| Compound | Space group | Theory | Result |
|---|---|---|---|
| NiRhIr$_{2}$ | #12 | DFT (r2SCAN) | average Bader volume per Ni atom 10.1 Å3; average Bader volume per Rh atom 13.5 Å3; average Bader volume per Ir atom 14.9 Å3 |
| BaNi2Ga9 | P6/mmm | DFT (r2SCAN) | average Bader volume per Ba atom 27.0 Å3; average Bader volume per Ni atom 13.7 Å3; average Bader volume per Ga atom 17.9 Å3 |
| Si$_{6}$O$_{7}$Cl$_{10}$ | #11 | r2SCAN+rVV10 | average Bader volume per Si atom 3.2 Å3; average Bader volume per O atom 17.5 Å3; average Bader volume per Cl atom 33.0 Å3 |
| Sr$_{4}$Mg$_{3}$Ag | #123 | DFT (r2SCAN) | average Bader volume per Sr atom 24.7 Å3; average Bader volume per Mg atom 45.9 Å3; average Bader volume per Ag atom 42.5 Å3 |
| Rh$_{3}$Te$_{4}$ | #12 | DFT (r2SCAN) | average Bader volume per Rh atom 17.5 Å3; average Bader volume per Te atom 25.7 Å3 |
| K3RuO4F | I4/mcm | DFT (r2SCAN) | average Bader volume per K atom 19.1 Å3; average Bader volume per Ru atom 12.5 Å3; average Bader volume per O atom 17.2 Å3; average Bader volume per F atom 18.0 Å3 |
| C$_{14}$H$_{12}$F$_{2}$MnO$_{6}$ | #14 | r2SCAN+rVV10 | average Bader volume per Mn atom 9.8 Å3; average Bader volume per H atom 4.8 Å3; average Bader volume per C atom 9.6 Å3; average Bader volume per O atom 15.6 Å3; average Bader volume per F atom 15.7 Å3 |
| KCoPO$_{4}$·H$_{2}$O | #7 | r2SCAN+U | average Bader volume per K atom 19.7 Å3; average Bader volume per Co atom 9.4 Å3; average Bader volume per H atom 1.7 Å3; average Bader volume per P atom 2.8 Å3; average Bader volume per O atom 15.0 Å3 |
| Li$_{2}$WSiN$_{4}$ | #82 | DFT (r2SCAN) | average Bader volume per Li atom 3.3 Å3; average Bader volume per W atom 11.8 Å3; average Bader volume per Si atom 3.3 Å3; average Bader volume per N atom 17.3 Å3 |
| CaLa$_{2}$MgCo | #123 | DFT (r2SCAN) | average Bader volume per Ca atom 23.1 Å3; average Bader volume per La atom 33.5 Å3; average Bader volume per Mg atom 19.9 Å3; average Bader volume per Co atom 39.2 Å3 |
| Ti$_{2}$TaNb$_{2}$B$_{6}$ | #65 | DFT (r2SCAN) | average Bader volume per Ti atom 9.3 Å3; average Bader volume per Ta atom 11.5 Å3; average Bader volume per Nb atom 13.7 Å3; average Bader volume per B atom 9.6 Å3 |
| CeGa | Cmcm | DFT (r2SCAN) | average Bader volume per Ce atom 25.5 Å3; average Bader volume per Ga atom 27.2 Å3 |
| Ba$_{2}$MgGa$_{3}$Al$_{4}$ | #115 | DFT (r2SCAN) | average Bader volume per Ba atom 26.8 Å3; average Bader volume per Mg atom 8.2 Å3; average Bader volume per Ga atom 29.3 Å3; average Bader volume per Al atom 21.3 Å3 |
| SrCu2F8 | C2/m | r2SCAN+rVV10 | average Bader volume per Sr atom 17.6 Å3; average Bader volume per Cu atom 8.1 Å3; average Bader volume per F atom 14.6 Å3 |
| Mg$_{2}$In$_{4}$Bi$_{3}$ | #2 | r2SCAN+rVV10 | average Bader volume per Mg atom 8.3 Å3; average Bader volume per In atom 29.6 Å3; average Bader volume per Bi atom 38.4 Å3 |
| BaMg2Si | P4/nmm | DFT (r2SCAN) | average Bader volume per Ba atom 29.9 Å3; average Bader volume per Mg atom 18.8 Å3; average Bader volume per Si atom 45.3 Å3 |
| CaAg(SeO$_{3}$)$_{2}$ | #15 | DFT (r2SCAN) | average Bader volume per Ag atom 18.1 Å3; average Bader volume per Ca atom 12.3 Å3; average Bader volume per Se atom 15.0 Å3; average Bader volume per O atom 15.3 Å3 |
| Na$_{2}$InAcI$_{6}$ | #146 | r2SCAN+rVV10 | average Bader volume per Na atom 10.2 Å3; average Bader volume per In atom 32.8 Å3; average Bader volume per Ac atom 27.6 Å3; average Bader volume per I atom 56.1 Å3 |
| Zr$_{4}$In$_{5}$Ga$_{2}$ | #10 | DFT (r2SCAN) | average Bader volume per Zr atom 17.2 Å3; average Bader volume per In atom 24.6 Å3; average Bader volume per Ga atom 19.8 Å3 |
| Ba8PdAs2 | C2/m | DFT (r2SCAN) | average Bader volume per Ba atom 48.9 Å3; average Bader volume per Pd atom 49.3 Å3; average Bader volume per As atom 49.6 Å3 |
| Cs$_{2}$Tl$_{2}$PtO$_{6}$ | #12 | DFT (r2SCAN) | average Bader volume per Cs atom 31.1 Å3; average Bader volume per Tl atom 17.6 Å3; average Bader volume per Pt atom 12.8 Å3; average Bader volume per O atom 14.1 Å3 |
| Y$_{5}$IrAu$_{4}$ | #123 | DFT (r2SCAN) | average Bader volume per Y atom 15.2 Å3; average Bader volume per Ir atom 28.7 Å3; average Bader volume per Au atom 29.8 Å3 |
| Zn$_{2}$CoBr$_{6}$ | #72 | r2SCAN+U+rVV10 | average Bader volume per Zn atom 13.7 Å3; average Bader volume per Co atom 13.8 Å3; average Bader volume per Br atom 37.7 Å3 |
| Y2FeGe2 | C2/m | DFT (r2SCAN) | average Bader volume per Y atom 16.7 Å3; average Bader volume per Fe atom 16.8 Å3; average Bader volume per Ge atom 25.9 Å3 |